DFT results

Calculations on the transition state in the aqueous oxidation of the Ge-H bond of GeH2(GeH3)-H (a cluster model of germanium) by ClO⁻ (3 further explicit waters, etchant at 1 mol/L, one-step oxidation; at this point: Ge-O forms, H-O forms, Ge-H breaks and O-Cl breaks) with B3LYP-D4/C-PCM yield a Ge-H bond distance (bond to the leaving group) of 1.656 Å, an imaginary frequency magnitude of 638 cm⁻¹, a germanium–oxygen separation along the forming bond of 2.915 Å and a ∠(incoming group···central atom–leaving group) of 8 deg.